According to HSE06 hybrid DFT, a neutral P vacancy (V_P) in Sc2PBi [R-3m] (periodic cell with 28 atoms) has a density of states N(E) averaged over approximately EF ± 0.4 eV of 0.284 states/eV per atom.
According to r²SCAN+rVV10, the Cs2Pt2NiSe4(110) surface [Fmmm] (thickness t = 5.7 Å) has an ionisation energy of 3.62 eV.
At the r2SCAN meta-GGA level, SrCuGe [P63/mmc] shows a cell volume per atom of 23.3 A^3/atom.
At the r2SCAN meta-GGA level, the RbPS3(110) surface [Immm] (thickness t = 5.4 Å) shows a theoretical energy gap of 2.41 eV.